- UOBr (No. 166): r2SCAN+rVV10 zz component of the O electric-field-gradient tensor in its principal axis system 0.20 ×10²¹ V/m², quadrupole asymmetry parameter for oxygen 0.00, size of the O NMR quadrupolar coupling C$_Q$ 0.126 MHz, frequency of the uppermost O NQR line 0.038 MHz, zz component of the Br electric-field-gradient tensor in its principal axis system 2.48 ×10²¹ V/m², quadrupole asymmetry parameter for bromine 0.00
- Ca$_4$PtO$_6$ (No. 167): r2SCAN zz component of the O electric-field-gradient tensor in its principal axis system 11.8 ×10²¹ V/m², quadrupole asymmetry parameter for oxygen 0.16, size of the O NMR quadrupolar coupling C$_Q$ 7.28 MHz, frequency of the uppermost O NQR line 2.17 MHz
- Fr$_2$FeF$_6$ (No. 139): r2SCAN+U zz component of the Fr electric-field-gradient tensor in its principal axis system -0.47 ×10²¹ V/m², quadrupole asymmetry parameter for francium 0.00, zz component of the Fe electric-field-gradient tensor in its principal axis system 8.93 ×10²¹ V/m², quadrupole asymmetry parameter for iron 0.00
- C$_{24}$H$_{22}$Na$_2$O$_{12}$P$_4$ (No. 2): r2SCAN+rVV10 zz component of the Na electric-field-gradient tensor in its principal axis system 0.71 ×10²¹ V/m², quadrupole asymmetry parameter for sodium 0.68, size of the Na NMR quadrupolar coupling C$_Q$ 1.78 MHz, frequency of the uppermost Na NQR line 0.956 MHz
- LaCo$_2$Zn (No. 51): r2SCAN zz component of the La electric-field-gradient tensor in its principal axis system 1.43 ×10²¹ V/m², quadrupole asymmetry parameter for lanthanum 0.17, size of the La NMR quadrupolar coupling C$_Q$ 7.11 MHz, frequency of the uppermost La NQR line 1.52 MHz, zz component of the Zn electric-field-gradient tensor in its principal axis system -4.28 ×10²¹ V/m², quadrupole asymmetry parameter for zinc 0.96
- LaYPd$_4$ (No. 63): r2SCAN zz component of the La electric-field-gradient tensor in its principal axis system 2.93 ×10²¹ V/m², quadrupole asymmetry parameter for lanthanum 0.00, size of the La NMR quadrupolar coupling C$_Q$ 14.6 MHz, frequency of the uppermost La NQR line 3.12 MHz, zz component of the Y electric-field-gradient tensor in its principal axis system -7.39 ×10²¹ V/m², quadrupole asymmetry parameter for yttrium 0.32
- O3-NaCoO2 (R-3m): r2SCAN+U zz component of the Na electric-field-gradient tensor in its principal axis system -1.58 ×10²¹ V/m², quadrupole asymmetry parameter for sodium 0.00, size of the Na NMR quadrupolar coupling C$_Q$ 3.97 MHz, frequency of the uppermost Na NQR line 1.98 MHz, zz component of the Co electric-field-gradient tensor in its principal axis system -0.71 ×10²¹ V/m², quadrupole asymmetry parameter for cobalt 0.00
- CeRhPbH2 (P63/mmc): r2SCAN zz component of the Rh electric-field-gradient tensor in its principal axis system -0.88 ×10²¹ V/m², quadrupole asymmetry parameter for rhodium 0.00, zz component of the Pb electric-field-gradient tensor in its principal axis system 89.4 ×10²¹ V/m², quadrupole asymmetry parameter for lead 0.00, zz component of the H electric-field-gradient tensor in its principal axis system 0.90 ×10²¹ V/m², quadrupole asymmetry parameter for hydrogen 0.00
- TlSrPuBr$_6$ (No. 163): r2SCAN+U zz component of the Br electric-field-gradient tensor in its principal axis system -8.80 ×10²¹ V/m², quadrupole asymmetry parameter for bromine 0.77, size of the Br NMR quadrupolar coupling C$_Q$ 65.7 MHz, frequency of the uppermost Br NQR line 35.9 MHz
- Cu$_2$HgGeSe$_2$S$_2$ (No. 5): r2SCAN zz component of the Cu electric-field-gradient tensor in its principal axis system -1.80 ×10²¹ V/m², quadrupole asymmetry parameter for copper 0.54, size of the Cu NMR quadrupolar coupling C$_Q$ 9.57 MHz, frequency of the uppermost Cu NQR line 5.01 MHz, zz component of the Ge electric-field-gradient tensor in its principal axis system -0.96 ×10²¹ V/m², quadrupole asymmetry parameter for germanium 0.14
- C$_{12}$H$_8$N$_2$O$_4$Zn (No. 43): r2SCAN+rVV10 zz component of the N electric-field-gradient tensor in its principal axis system -6.77 ×10²¹ V/m², quadrupole asymmetry parameter for nitrogen 0.20, size of the N NMR quadrupolar coupling C$_Q$ 3.35 MHz, frequency of the uppermost N NQR line 2.68 MHz, zz component of the Zn electric-field-gradient tensor in its principal axis system 4.57 ×10²¹ V/m², quadrupole asymmetry parameter for zinc 0.81
- Na$_5$PbO$_4$ (No. 59): r2SCAN zz component of the Pb electric-field-gradient tensor in its principal axis system -5.81 ×10²¹ V/m², quadrupole asymmetry parameter for lead 0.54
- Pr$_2$TeS$_2$ (No. 164): r2SCAN+rVV10 zz component of the Te electric-field-gradient tensor in its principal axis system -2.74 ×10²¹ V/m², quadrupole asymmetry parameter for tellurium 0.00, zz component of the S electric-field-gradient tensor in its principal axis system -0.83 ×10²¹ V/m², quadrupole asymmetry parameter for sulfur 0.00, size of the S NMR quadrupolar coupling C$_Q$ 1.40 MHz, frequency of the uppermost S NQR line 0.700 MHz
- MgPtO$_3$ (No. 63): r2SCAN zz component of the Mg electric-field-gradient tensor in its principal axis system -1.23 ×10²¹ V/m², quadrupole asymmetry parameter for magnesium 0.94, size of the Mg NMR quadrupolar coupling C$_Q$ 5.90 MHz, frequency of the uppermost Mg NQR line 1.58 MHz
- Sr$_2$Co$_2$GaC (No. 71): r2SCAN zz component of the Sr electric-field-gradient tensor in its principal axis system 6.66 ×10²¹ V/m², quadrupole asymmetry parameter for strontium 0.57, size of the Sr NMR quadrupolar coupling C$_Q$ 49.2 MHz, frequency of the uppermost Sr NQR line 7.97 MHz, zz component of the Co electric-field-gradient tensor in its principal axis system 4.98 ×10²¹ V/m², quadrupole asymmetry parameter for cobalt 0.38
- C$_{12}$H$_{36}$Br$_2$P$_4$Tc (No. 121): r2SCAN+rVV10 zz component of the Tc electric-field-gradient tensor in its principal axis system -27.8 ×10²¹ V/m², quadrupole asymmetry parameter for technetium 0.68, size of the Tc NMR quadrupolar coupling C$_Q$ 86.7 MHz, frequency of the uppermost Tc NQR line 13.9 MHz, zz component of the P electric-field-gradient tensor in its principal axis system -9.12 ×10²¹ V/m², quadrupole asymmetry parameter for phosphorus 0.08
- Li$_2$FeV(PO$_4$)$_2$ (No. 11): r2SCAN+U zz component of the Fe electric-field-gradient tensor in its principal axis system 17.3 ×10²¹ V/m², quadrupole asymmetry parameter for iron 0.36, zz component of the V electric-field-gradient tensor in its principal axis system 1.23 ×10²¹ V/m², quadrupole asymmetry parameter for vanadium 0.82, size of the V NMR quadrupolar coupling C$_Q$ 1.54 MHz, frequency of the uppermost V NQR line 0.307 MHz
- Cs$_2$CuPu$_3$O$_{12}$ (No. 2): r2SCAN+U zz component of the Cs electric-field-gradient tensor in its principal axis system -3.15 ×10²¹ V/m², quadrupole asymmetry parameter for cesium 0.33, size of the Cs NMR quadrupolar coupling C$_Q$ 0.261 MHz, frequency of the uppermost Cs NQR line 0.055 MHz, zz component of the Cu electric-field-gradient tensor in its principal axis system -15.8 ×10²¹ V/m², quadrupole asymmetry parameter for copper 0.13
- Sr2YNbO6 (Fm-3m): r2SCAN zz component of the Sr electric-field-gradient tensor in its principal axis system 0.00 ×10²¹ V/m², zz component of the Y electric-field-gradient tensor in its principal axis system 0.00 ×10²¹ V/m², zz component of the Nb electric-field-gradient tensor in its principal axis system 0.00 ×10²¹ V/m², zz component of the O electric-field-gradient tensor in its principal axis system -2.29 ×10²¹ V/m², quadrupole asymmetry parameter for oxygen 0.00, size of the O NMR quadrupolar coupling C$_Q$ 1.41 MHz
- Ni$_6$SnAs (No. 123): r2SCAN zz component of the Sn electric-field-gradient tensor in its principal axis system 1.10 ×10²¹ V/m², quadrupole asymmetry parameter for tin 0.00, zz component of the As electric-field-gradient tensor in its principal axis system -1.02 ×10²¹ V/m², quadrupole asymmetry parameter for arsenic 0.00, size of the As NMR quadrupolar coupling C$_Q$ 7.64 MHz, frequency of the uppermost As NQR line 3.82 MHz
- K8Au6O (R-3): r2SCAN zz component of the O electric-field-gradient tensor in its principal axis system 0.23 ×10²¹ V/m², quadrupole asymmetry parameter for oxygen 0.00, size of the O NMR quadrupolar coupling C$_Q$ 0.144 MHz, frequency of the uppermost O NQR line 0.043 MHz
- YPd$_2$GeSi (No. 129): r2SCAN zz component of the Y electric-field-gradient tensor in its principal axis system 3.57 ×10²¹ V/m², quadrupole asymmetry parameter for yttrium 0.00, zz component of the Ge electric-field-gradient tensor in its principal axis system -8.44 ×10²¹ V/m², quadrupole asymmetry parameter for germanium 0.00, size of the Ge NMR quadrupolar coupling C$_Q$ 40.0 MHz, frequency of the uppermost Ge NQR line 6.67 MHz
- C$_6$H$_7$Br$_2$NO (No. 14): r2SCAN+rVV10 zz component of the O electric-field-gradient tensor in its principal axis system -17.3 ×10²¹ V/m², quadrupole asymmetry parameter for oxygen 0.96, size of the O NMR quadrupolar coupling C$_Q$ 10.7 MHz, frequency of the uppermost O NQR line 2.85 MHz, zz component of the N electric-field-gradient tensor in its principal axis system -7.38 ×10²¹ V/m², quadrupole asymmetry parameter for nitrogen 0.14
- C$_{10}$H$_{10}$Br$_6$N$_2$O$_2$U (No. 2): r2SCAN+rVV10 zz component of the N electric-field-gradient tensor in its principal axis system 1.74 ×10²¹ V/m², quadrupole asymmetry parameter for nitrogen 0.87, size of the N NMR quadrupolar coupling C$_Q$ 0.861 MHz, frequency of the uppermost N NQR line 0.833 MHz, zz component of the U electric-field-gradient tensor in its principal axis system 65.4 ×10²¹ V/m², quadrupole asymmetry parameter for uranium 0.09